At the r2SCAN level, a BaO3Sn2(001) slab (Imma) (film thickness 15.4 Å) shows an average nearest-neighbour interatomic distance of 2.171 Å, a vertical distance between the film's topmost and bottommost nuclei of 13.63 Å and a min. internuclear distance of 2.014 Å.

At the r2SCAN level, the Mg_{In} defect in In2ScZr9 (P4/mmm) (site fraction 1/8) shows a density of states N(E) averaged over approximately EF ± 0.4 eV of 1.037 states/eV per atom.

At the HSE06 level, a CdS3Zn2(100) slab (Imm2) (film thickness 9.7 Å) shows a theoretical Eg (direct) of 3.102 eV.

According to DD-RSH-CAM, a neutral Hf vacancy in Hf3S5Te (P31m) (54-atom cell) (remark: doubtful: the cell, or its vacuum, may be too small for this result) has a theoretical width of the largest electronic gap close to EF of 0.982 eV, a net magnetic moment of the simulation cell (spin only) of 2 μB and a maximum atom-resolved spin moment of 0.734 μB.

At the PBEsol level, a monoclinic cobalt metagermanate(001) slab (film thickness 9.9 Å) shows a total magnetic moment per atom of 0.60 μB per atom.

At the HSE06 level, Cd5HgO6 (C2/m) (remark: doubtful: the average over energy may be far from the value at the Fermi level itself, and can even change the other way) shows a density of states N(E) averaged over approximately EF ± 0.4 eV of 0.109 states/eV per atom.

At the r2SCAN level, the Cu_{Ru} defect in Ni7Ru (Fm-3m) (site fraction 1/4) shows an a-axis length of 7.053 Å, a ⟨dNN⟩ (dopant site, 12-fold coordination) of 2.479 Å and a ΔV/V (per-atom volumes) of -1.315 %.

At the r2SCAN+SOC level, Bi substituting for Sb in Sr2Rh5Sb4 (Fmmm) (1 in 12) (remark: doubtful: it includes the strain energy of another functional's geometry) shows an energy of substitution of 0.93 eV.

At the r2SCAN level, CaScSe2 (P4/mmm) shows an a-axis length of 4.014 Å, a unit-cell parameter c of 5.679 Å, a ρ of 4.409 g/cm^3, an average nearest-neighbour interatomic distance of 2.838 Å and a min. internuclear distance of 2.838 Å.

At the r2SCAN level, Ge substituting for Ga in ZnGaNO (Pca21) (1 in 8) shows an a-axis length of 5.571 Å, a unit-cell parameter b of 6.433 Å, a unit-cell parameter c of 5.223 Å, a ⟨dNN⟩ (dopant site, 4-fold coordination) of 1.860 Å and a ΔV/V (per-atom volumes) of 0.862 %.

At the PET-MAD-S 1.6 (machine-learned potential) level, a BCuSc(100) slab (Cmcm) (film thickness 6.8 Å) shows a surface energy γ of 2.33 J m⁻².

At the r2SCAN level, the Sb_{Mg} defect in Mg6O8Ti (Fm-3m) (site fraction 1/24) shows a maximum atom-resolved spin moment of 0.295 μB.

At the HISS level, AsPdRh (P4/nmm) shows a density of states N(E) averaged over approximately EF ± 0.2 eV of 0.118 states/eV per atom.

According to BLYP, the Pt_{Pd} defect in Cs2PdS2 (Cmc21) (16.7% Pt doping) has a theoretical width of the largest electronic gap close to EF of 1.036 eV and a theoretical HOMO-LUMO gap of 1.036 eV.

At the HSE06 level, an AlMgNiRu(110) slab (F-43m) (film thickness 12.6 Å) shows a work function φ of 4.38 eV.

At the GAM level, the neutral O_{i} defect in As2FeO6Sr2 (C2/m) (simulation box of 33 atoms) shows a net magnetic moment of the simulation cell (spin only) of 12 μB and a maximum atom-resolved spin moment of 3.632 μB.